r²SCAN predicts that SnGeTi2O8 in Pmmm, orthorhombic (remark: doubtful: the cell and its end members may not have kept one structure) has an energy of mixing from GeTiO4 and SnTiO4 in the Pmmm structure of 16.34 meV/atom.
PET-OMAD-S (machine-learned potential) gives a neutral Mg-on-Ca antisite defect in hexagonal Laves phase Mg2Ca (36-atom cell, Mg-rich) a formation energy of 0.14 eV.
EAM (force field) gives the (10-11) surface of Fe3Ni2 in R-3m (9.9 Å film) a surface energy of 1.95 J/m2.
rVV10 predicts that a (10-10)-oriented film of indium(III) antimonide (about 12 Å thick, with Bi for the outermost Sb) has an ionization potential of 4.19 eV.